1. TiCuSi (space group Pnma), neutral Si vacancy, Si-rich: r2SCAN meta-GGA unrelaxed formation energy 3.21 eV
2. Cu5Si2S7 (space group Cc, No. 9): r2SCAN meta-GGA nearest neighbours (Si–S) 2.12 Å, nearest neighbours (Cu–S) 2.25 Å